Calculations on gaseous Hf(MeCp)2 (name: bis(methylcyclopentadienyl)hafnium) with ωB97M-V without VV10//ωB97X-D3(BJ) (remark: a ground state's spin is unsure) yield a μ of 0.57 D. With scalar-relativistic r²SCAN, we obtain for an isolated pair of neutral O and Pb atoms (lowest electronic state found, positive if the Pb end is positive) a μ(R = 1.1 Å) of -1.94 D, a μ(R = 1.2 Å) of -2.06 D, a μ(R = 1.3 Å) of -0.59 D, a μ(R = 1.4 Å) of 0.61 D, a μ(R = 1.5 Å) of 1.61 D and a μ(R = 1.6 Å) of 2.46 D. With rev-vdW-DF2, we obtain for gaseous Ta(C9H20N3)(NMe2)4 (C9H20N3 has SMILES CCN=C([N-]C(C)(C)C)N(C)C) (from the crystal with space group P21/c, 4 formula units per primitive cell) a dipole moment μ of 1.76 D, a lowest normal-mode frequency (harmonic) of 35 cm⁻¹ and a mean r(Ta–N) of 2.122 Å. With rev-vdW-DF2, we obtain for gaseous Nb(NtBu)(NMe2)3 (from the crystal with space group R-3, 2 formula units per primitive cell, an ordered model of a disordered crystal) a dipole moment μ of 0.94 D, a lowest normal-mode frequency (harmonic) of 19 cm⁻¹ and a mean r(Nb–N) of 1.956 Å.